Q: What does r²SCAN with HSE06 band edges give for K on Ba's site in BaSrO2 (R-3m)?
A: The Franck-Condon shift d_FC for capture of an electron by a center of charge 0 is 0.75 eV, the mean phonon energy ħω for electron capture at q = 0 is 36 meV, the lower bound on the Huang–Rhys factor S for electron capture in charge state 0 is 20.8, the classical activation energy for non-radiative electron capture by a centre of charge 0 is 2.20 eV and the emission peak energy for radiative electron capture in charge state 0 is 2.57 eV.

Task: estimate the r²SCAN with HSE06 band edges result for aluminum incorporated on the germanium sublattice in scheelite-type ZrGeO4.
Answer: Franck-Condon shift d_FC for capture of an electron by a center of charge 0 1.15 eV